Calculations on Ba3Zr2SnO9 in Cmmm with PBE yield a theoretical density of 6.363 g/cm3, a mean NN distance of 2.270 angstrom, a lattice parameter a of 5.942 angstrom, a b-axis lattice constant of 17.82 angstrom, a length of lattice vector c of 4.224 angstrom and an average distance from the Zr site to its 6 nearest neighbors of 2.109 angstrom.